DFT results

Crystal  Symmetry  System  Method  Result
SrPb2SeS2  Immm  start: r²SCAN, carriers: holes  G₀W₀@r2SCAN  hole mass by G0W0, in the lightest direction 0.26 mₑ; hole mass by G0W0, in the heaviest direction 0.43 mₑ; assured density-of-states mass of the holes by G0W0 0.43 mₑ; complexity factor of the holes by G0W0 3.2; assured complexity factor of the holes by G0W0 1.7
monoclinic CsSbH  C2/m  -  r2SCAN+rVV10  volume 40.4 Å³/atom
Sr2HfSe4  Pbam  -  r2SCAN+rVV10  density 5.70 g/cm³; energy above competing phases 39 meV/atom; cohesive energy 5.04 eV/atom
trigonal BaMg₅As₄  P-3m1  -  r2SCAN meta-GGA  net moment 0.00 μB/atom
orthorhombic CuPd₃O₄  Cmmm  temperature: 300  Boltzmann equation in PET-MAD, on a structure that the potential relaxed and DFT didn't  mean lattice thermal conductivity at 300 K by the Boltzmann equation in a learned potential 45.17 W/(m K); lattice thermal conductivity in its best direction at 300 K by the Boltzmann equation in a learned potential 53.70 W/(m K); lattice thermal conductivity in its worst direction at 300 K by the Boltzmann equation in a learned potential 36.60 W/(m K); ratio of the best direction's lattice thermal conductivity to the worst's at 300 K by the Boltzmann equation in a learned potential 1.47; mean lattice thermal conductivity with one isotope of each element at 300 K by the Boltzmann equation in a learned potential 48.75 W/(m K); mean width of the phonons, as a share of their frequency, at 300 K by the Boltzmann equation in a learned potential 0.60 %
monoclinic Li₄Fe₂Cr₃V₃O₁₆  Cm  -  Boltzmann equation in r2SCAN+U  share of the lattice thermal conductivity that is tunnelling between modes at 300 K by the Boltzmann equation in r2SCAN+U 20.58 %; mean width of the phonons, as a share of their frequency, at 300 K by the Boltzmann equation in r2SCAN+U 2.77 %
triclinic Rb₂Si₄O₉  P-1  temperature: 300, mass of: Rb, mass: 223.0  Boltzmann equation in the hybrid HSE06, with Rb's mass set to 223  share of the lattice thermal conductivity that is tunnelling between modes at 300 K by the Boltzmann equation in HSE06, with one element's mass changed 31.19 %; share of the heat-carrying phonons' scattering that is by four-phonon collisions at 300 K by the Boltzmann equation in HSE06, with one element's mass changed 24.7 %; free path beyond which half of the heat is carried at 300 K by the Boltzmann equation in HSE06, with one element's mass changed 2.0 nm; lattice thermal conductivity along a at 300 K by the Boltzmann equation in HSE06, with one element's mass changed 2.14 W/(m K); lattice thermal conductivity along b at 300 K by the Boltzmann equation in HSE06, with one element's mass changed 0.63 W/(m K); lattice thermal conductivity along c at 300 K by the Boltzmann equation in HSE06, with one element's mass changed 0.92 W/(m K)
hexagonal Ta₃Te₄  P6₃/m  -  r2SCAN+rVV10  density 9.70 g/cm³; energy above competing phases 56 meV/atom; cohesive energy 5.29 eV/atom; states at Fermi level 0.41 per eV per atom